FeNiB₂ (Amm2), +1.5% uniaxial strain along [100]
functional: DFT-PBE
mean atomic volume: 8.1 Å³ per atom

HfRuSe₄ (P4/mmm)
functional: SevenNet-0 (machine-learned potential)
mean atomic volume: 20.8 Å³ per atom

Mg2ZnO3 (I4/mmm), -1.6% uniaxial strain along [100]
functional: SevenNet-0 (machine-learned potential)
mean atomic volume: 9.8 Å³ per atom

Ba₂TiSnO₆ (P4/mmm)
functional: DFT-PBE
ΔEf: -2.66 eV per atom